First-principles data

At the EAM (force field) level, the (100) surface of CoAg2Cu (space group Ama2) (6.5 Å film) shows a surface formation energy of 1.1 J m⁻². According to PBE+D3(BJ), a two-dimensional structure of ordered Sb2S1.5Te1.5 (space group No. 8) (layer count 1) has an E_form of -0.1 eV/atom.